Tl₂InCr₂HfSe₈ in C2/m by r2SCAN meta-GGA => maximum local moment m_max 2.92 μB, magnetic polarization J 0.00 T, unsigned degree of spin polarisation at E_F 0.00 %, lowest energy among non-FM spin configurations, referenced to FM -6 meV per magnetic atom
CaMg3AlO4N in R3m by r2SCAN meta-GGA => ΔH_f -2.60 eV atom⁻¹
TiTaFe₄Al₂(110) in P4/mmm by r2SCAN meta-GGA => surface energy γ 2.30 J/m²
LiZn8Zr9N18 in P3m1 by r2SCAN meta-GGA => net magnetization 0.00 μ_B/atom
Zn2Al2Se5 in C2 by r2SCAN meta-GGA => volume per atom 23.8 Å3/atom
ordered In₀.₅Ga₀.₅S in C2/c by r²SCAN+rVV10 => volume per atom 24.6 Å3/atom
Cs₂HgSiTe₄ in P2/c by r²SCAN+rVV10 => area-weighted mean surface energy from the Wulff construction 0.19 J/m², Wulff area ratio A_{hkl}/A_total for the dominant form 38 %, Wulff shape flatness 1.29, degree of elongation of the equilibrium particle shape 2.03, sphericity of the equilibrium crystal shape 0.82, nanoparticle formation energy (size 5 nm) -0.599 eV atom⁻¹
LaTh₃C₄ in Cm by r²SCAN+rVV10 (remark: the magnetic order is undecided) => maximum local moment m_max 0.09 μB, magnetic polarization J 0.05 T, unsigned degree of spin polarisation at E_F 26 %
Sc4Ge2C in I4/mmm by DFT (PBEsol) => volume per atom 18.5 Å3/atom
MgWN2 in P63/mmc by r²SCAN+rVV10 => calculated bandgap energy 1.20 eV
MgNiSi in P6₃mc by r2SCAN meta-GGA => net magnetization 0.00 μ_B/atom
Ca₆Mg₁₉Al₄ in F4̄3m by r2SCAN meta-GGA => volume per atom 25.0 Å3/atom
Ca₈Hf₃GeO₁₆ in P2₁/m by r2SCAN meta-GGA => G 70 GPa, modulus of elasticity 174 GPa
CaBi₄O₉(010) in P2/c by HSE06, as a correction to r²SCAN+rVV10 (remark: edges about 1.7 eV higher on a face of like energy) => IP (HSE06) 7.93 eV, EA (HSE06, most stable surface) 5.78 eV
CdGeI₄ in P3̄m1 by r²SCAN+rVV10 => density 5.37 g/cc, decomposition energy ΔE_d (compound minus competing phases) 0 meV per atom, atomisation energy per atom 2.38 eV atom⁻¹
KBaBiZrO₆ in F4̄3m by DFT (PBEsol) => calculated bandgap energy 1.36 eV
Ca₃YbLu₂Nb₂O₁₂ in P1 by r2SCAN meta-GGA => density 6.64 g/cc, decomposition energy ΔE_d (compound minus competing phases) 14 meV per atom, atomisation energy per atom 6.60 eV atom⁻¹
In₁₃Ga₁₄Sn₂P₂₇ in Pm by r²SCANh => calculated E_g (with SOC) 1.13 eV, density 4.55 g/cc, decomposition energy ΔE_d (compound minus competing phases) 64 meV per atom
Sc₃₅GeN₃₂ in P4/mmm by r2SCAN meta-GGA => G 146 GPa, modulus of elasticity 348 GPa
La2WO6 in P212121 by HSE06 hybrid DFT => clamped-ion dielectric permittivity ε(∞) 4.10, frequency of the softest optical mode at the Brillouin-zone center 57 cm^-1, highest Γ-point phonon frequency including LO–TO splitting 842 cm^-1
1T-hafnium diselenide in P3̄m1 by r²SCAN+D4 => net magnetization 0.00 μ_B/atom
calcium ferrite-type CaAl₂O₄ in Pnma by r2SCAN meta-GGA => donor level depth E_C − E_D (hydrogenic model) 184.05 meV, a_B* of a hydrogen-like donor 3.6 Å, static dielectric constant for point-charge screening 11.2
Ga2TeSe in R3m by HSE06+D3 => volume per atom 26.1 Å3/atom
BeSn₃O₇ in P6₃ by r2SCAN meta-GGA => volume per atom 11.5 Å3/atom